Calculated properties

formula & space group & case & method & remark & result \\
\hline
HfO4Zr & #7 & Mg–Y defect pair (MgHf–YHf), polar orthorhombic phase, Hf and Zr in alternate (001) planes, charge 0, spin 1/2, about C1 symmetry, nucleus: Y with 7 O at 2.14 to 3.00 Å, part of the defect, 4.48 Å from the atom with the most spin & HSE06 & a lower, rearranged state exists; the isotropic part lacks core polarization & principal ⁸⁹Y hyperfine value (smallest in size) 0.13 MHz; principal ⁸⁹Y hyperfine value (middle in size) -0.14 MHz; principal ⁸⁹Y hyperfine value (largest in size) 0.17 MHz \\
an O vacancy with added N near the interface of amorphous Al2O3 on monolayer MoS2 & - & 1.5 Å into the amorphous Al2O3 from interface 1 & HISS & one site in one model; one charge is only metastable; the same calculation in HSE06 missed its lab check & transition level above valence band of monolayer MoS2 (0/-1) 2.23 eV \\
a-In–Ga–Zn–O with cation ratio In:Ga:Zn = 5:1:6 & - & O atom (bonded to 2 In and 1 Zn; to 3 In and 1 Zn without the defect; 2.89 Å from the defect) at an O vacancy holding one H (charge -1; as H on metal; the missing O was bonded to 1 In and 2 Zn; nearest metals Zn at 1.9 Å, Zn at 2.0 Å, In at 2.4 Å, In at 2.7 Å and Zn at 2.8 Å) & LAK on r2SCAN geometries & such values missed their lab check; a learned potential made the glass; metals trap two of the electrons, and in HSE06 such forms are almost never as stable as charge +1 & quadrupole coupling C_Q of ¹⁷O 1.90 MHz \\
elementary step SiH2I2* → SiHI2* + H* on the Si termination of CoSi2(111) at 6.3 nm⁻² I precoverage & - & 1.12 nm² cell & RPBE//rev-vdW-DF2 & the layer has a lower arrangement that the search missed; the clean surface's value is doubtful & energy of the transition state less that on the clean surface, both relative to the gas 1.34 eV \\
the reaction CH3OH* → CH2OH* + H* on Mo(321) precovered with 6.3 Br per nm² & - & 1.11 nm² cell & harmonic transition-state theory on optB88-vdW//rev-vdW-DF2 & the same calculation in rev-vdW-DF2 missed its lab check on clean surfaces' barriers; the layer rearranges into a higher form than its reference, and a lower one may exist; any barrier to entering the layer is left out & log10 of the reaction probability per collision from the gas (300 °C, if the layer doesn't block it) -6.4 \\
Mo_Zn-doped MgZnO2 (Pmc2_1, 3.12% of Zn sites, 6.6×10^20 cm^-3) & - & ordered alloy, periodic array of neutral dopants, at the undoped r2SCAN lattice, site symmetry 1, no spin-orbit coupling & TASK on r2SCAN geometries & not checked against measurements; another form is close in energy, and other methods may prefer it; its carriers are neither clearly free nor bound & theoretical mean energy of the second-lowest majority-spin impurity band in the gap (above the valence band edge) 2.63 eV; theoretical bottom of the second-lowest majority-spin impurity band in the gap (above the valence band edge) 2.62 eV; theoretical top of the second-lowest majority-spin impurity band in the gap (above the valence band edge) 2.63 eV; filling of the second-lowest majority-spin impurity band in the gap 100 %; share on Mo of the second-lowest majority-spin impurity band in the gap 79 %; share on Mo's neighbors of the second-lowest majority-spin impurity band in the gap 17 % \\
bare RuAl(110) & - & ordered monolayer of the carboxylic acid C12H24O2 (R-COOH → RCOO* + ½ H2, R = undecyl), 3.99 molecules per nm², 1 per cell & rev-vdW-DF2 & this kind of calculation missed its lab check; r2SCAN+rVV10's magnetism here may be an artefact; such changes were mostly too negative & change in work function on coating -1.03 eV \\
gaseous Ru(C2H4)(CO)3 & - & name: tricarbonyl(ethylene)ruthenium & G0W0@ωB97X-D3(BJ)//ωB97X-D3(BJ) & not checked against measurements & binding energy of occupied level 7 (counted from the highest, with levels of like energy grouped) 14.7 eV; binding energy of occupied level 8 (counted from the highest, with levels of like energy grouped) 14.8 eV; binding energy of occupied level 9 (counted from the highest, with levels of like energy grouped) 15.4 eV; binding energy of occupied level 10 (counted from the highest, with levels of like energy grouped) 15.9 eV; binding energy of occupied level 11 (counted from the highest, with levels of like energy grouped) 16.6 eV; binding energy of occupied level 12 (counted from the highest, with levels of like energy grouped) 18.6 eV \\